First-principles data

When Ba3Lu4O9 (R3) is calculated with DFT (r2SCAN), the lattice thermal conductivity along a at 300 K by the Boltzmann equation in r2SCAN is 1.48 W/(m K), the lattice thermal conductivity along b at 300 K by the Boltzmann equation in r2SCAN is 1.48 W/(m K), the lattice thermal conductivity along c at 300 K by the Boltzmann equation in r2SCAN is 1.63 W/(m K), the free path beyond which half of the heat is carried at 300 K by the Boltzmann equation in r2SCAN is 6.5 nm, the mean lattice thermal conductivity with one isotope of each element at 300 K by the Boltzmann equation in r2SCAN is 1.53 W/(m K) and the share of the heat-carrying phonons' scattering that is by four-phonon collisions at 300 K by the Boltzmann equation in r2SCAN is 9.8 %.
When scheelite-type scandium vanadate (I4_1/a) is calculated with DFT (r2SCAN), the lattice thermal conductivity along a at 300 K by the Boltzmann equation in r2SCAN is 6.10 W/(m K), the lattice thermal conductivity along b at 300 K by the Boltzmann equation in r2SCAN is 6.10 W/(m K), the lattice thermal conductivity along c at 300 K by the Boltzmann equation in r2SCAN is 4.17 W/(m K), the free path beyond which half of the heat is carried at 300 K by the Boltzmann equation in r2SCAN is 7.6 nm, the mean lattice thermal conductivity with one isotope of each element at 300 K by the Boltzmann equation in r2SCAN is 5.46 W/(m K) and the share of the heat-carrying phonons' scattering that is by four-phonon collisions at 300 K by the Boltzmann equation in r2SCAN is 4.2 %.
We ran r²SCAN+rVV10 on MgGeAs2 (magnesium germanium arsenide) (I-42d) and found that its lattice thermal conductivity along a at 300 K by the Boltzmann equation in r2SCAN is 14.29 W/(m K), its lattice thermal conductivity along b at 300 K by the Boltzmann equation in r2SCAN is 14.29 W/(m K), its lattice thermal conductivity along c at 300 K by the Boltzmann equation in r2SCAN is 15.96 W/(m K), its free path beyond which half of the heat is carried at 300 K by the Boltzmann equation in r2SCAN is 165.1 nm, its mean lattice thermal conductivity with one isotope of each element at 300 K by the Boltzmann equation in r2SCAN is 15.17 W/(m K) and its share of the heat-carrying phonons' scattering that is by four-phonon collisions at 300 K by the Boltzmann equation in r2SCAN is 9.8 %.
We ran r²SCAN+rVV10 on MgCdZn2Te4 (I-42m) and found that its lattice thermal conductivity along a at 300 K by the Boltzmann equation in r2SCAN is 6.53 W/(m K), its lattice thermal conductivity along b at 300 K by the Boltzmann equation in r2SCAN is 6.53 W/(m K), its lattice thermal conductivity along c at 300 K by the Boltzmann equation in r2SCAN is 5.77 W/(m K), its free path beyond which half of the heat is carried at 300 K by the Boltzmann equation in r2SCAN is 166.1 nm, its mean lattice thermal conductivity with one isotope of each element at 300 K by the Boltzmann equation in r2SCAN is 6.42 W/(m K) and its share of the heat-carrying phonons' scattering that is by four-phonon collisions at 300 K by the Boltzmann equation in r2SCAN is 19.7 %.
We ran DFT (r2SCAN) on Al6MoO12 (R-3) and found that its lattice thermal conductivity along a at 300 K by the Boltzmann equation in r2SCAN is 6.14 W/(m K), its lattice thermal conductivity along b at 300 K by the Boltzmann equation in r2SCAN is 6.14 W/(m K), its lattice thermal conductivity along c at 300 K by the Boltzmann equation in r2SCAN is 6.84 W/(m K), its free path beyond which half of the heat is carried at 300 K by the Boltzmann equation in r2SCAN is 22.0 nm, its mean lattice thermal conductivity with one isotope of each element at 300 K by the Boltzmann equation in r2SCAN is 6.40 W/(m K) and its share of the heat-carrying phonons' scattering that is by four-phonon collisions at 300 K by the Boltzmann equation in r2SCAN is 3.8 %.
We ran DFT (r2SCAN) on La3GaO6 (Cmc2_1) and found that its lattice thermal conductivity along a at 300 K by the Boltzmann equation in r2SCAN is 2.98 W/(m K), its lattice thermal conductivity along b at 300 K by the Boltzmann equation in r2SCAN is 2.53 W/(m K), its lattice thermal conductivity along c at 300 K by the Boltzmann equation in r2SCAN is 4.19 W/(m K), its free path beyond which half of the heat is carried at 300 K by the Boltzmann equation in r2SCAN is 45.7 nm, its mean lattice thermal conductivity with one isotope of each element at 300 K by the Boltzmann equation in r2SCAN is 3.23 W/(m K) and its share of the heat-carrying phonons' scattering that is by four-phonon collisions at 300 K by the Boltzmann equation in r2SCAN is 6.1 %.
When BeZnSi2As4 (I-4) is calculated with DFT (r2SCAN), the lattice thermal conductivity along a at 300 K by the Boltzmann equation in r2SCAN is 40.42 W/(m K), the lattice thermal conductivity along b at 300 K by the Boltzmann equation in r2SCAN is 40.42 W/(m K), the lattice thermal conductivity along c at 300 K by the Boltzmann equation in r2SCAN is 36.43 W/(m K), the free path beyond which half of the heat is carried at 300 K by the Boltzmann equation in r2SCAN is 420.0 nm, the mean lattice thermal conductivity with one isotope of each element at 300 K by the Boltzmann equation in r2SCAN is 40.91 W/(m K) and the share of the heat-carrying phonons' scattering that is by four-phonon collisions at 300 K by the Boltzmann equation in r2SCAN is 7.9 %.
We ran DFT (r2SCAN) on half-Heusler LaPdBi and found that its lattice thermal conductivity along a at 300 K by the Boltzmann equation in r2SCAN is 2.66 W/(m K), its lattice thermal conductivity along b at 300 K by the Boltzmann equation in r2SCAN is 2.66 W/(m K), its lattice thermal conductivity along c at 300 K by the Boltzmann equation in r2SCAN is 2.66 W/(m K), its free path beyond which half of the heat is carried at 300 K by the Boltzmann equation in r2SCAN is 17.0 nm, its mean lattice thermal conductivity with one isotope of each element at 300 K by the Boltzmann equation in r2SCAN is 2.69 W/(m K) and its share of the heat-carrying phonons' scattering that is by four-phonon collisions in r2SCAN at 300 K is 16.68 %.